Calculated properties

* Cs3RbLi2P2 (Pm, no. 6): LDA formation enthalpy -0.43 eV/atom
* L12 Pt3Sn (Pm-3m), +0.5% biaxial strain in the (111) plane: HSE06 calculated Eg 0.00 eV